First-principles data

According to SevenNet-l3i5 (machine-learned potential), rhombohedral ScAl3O6 in R3, #146 has an elastic tensor component C44 of 107.3 GPa, a frequency of the highest optical mode at Γ in the computed cell of 699.5 cm-1, a Poisson's ratio (Hill) of 0.274, a longitudinal sound velocity v_l (polycrystalline) of 9.578 km/s, a polycrystalline transverse sound velocity of 5.346 km/s and a Debye temperature from elastic constants of 837.8 K.
According to DFT (LDA), Se-site Br (Br_Se) (site 2 of 4) in orthorhombic Nb2WMoSe8 in Pmm2, #25 (site fraction 1/16) has a density of states N(E) averaged over approximately E_F ± 0.4 eV of 0.318 states/eV per atom.
At the r²SCAN+D3(BJ)-ATM level, a neutral Sn-site vacancy (V_Sn) (site 1 of 2) in monoclinic Cu2Cd3Sn3O8 in C2, #5 (pure-element reservoirs, 32-atom supercell) (remark: doubtful: it includes the strain energy of another functional's geometry) shows an energy of formation of 1.09 eV.
At the WC level, Cd-site In (In_Cd) (site 2 of 3) in trigonal ordered Mg0.5Cd0.5 in P3m1, #156 (biaxial ε_∥ = +1.5% on (0001), 16.7% In) shows a density of states N(E) averaged over approximately E_F ± 0.4 eV of 0.392 states/eV per atom.
At the DFT-PBE level, a (110) slab of cubic SbNa3 (8.0 Å thin film) shows a surface energy per unit area of 0.40 J m-2.
According to revPBE, a (010) slab of monoclinic ordered GeS0.2Te0.8 in Cm, #8 (8.3 Å thin film) has a calculated direct band gap of 0.923 eV.
At the DFT-PBEsol level, a (100) slab of orthorhombic ordered InTe0.5S0.5 in Pmn2_1, #31 (6.3 Å thin film) shows an average nearest-neighbor distance of 2.596 Å, a separation of the film's two opposite outermost atomic planes of 4.814 Å and a minimum interatomic distance of 2.373 Å.
At the PBE+D3(BJ) level, a (0001) slab of rhombohedral InGaO3 in R-3, #148 (18.8 Å thin film) shows an ionization energy of 6.27 eV.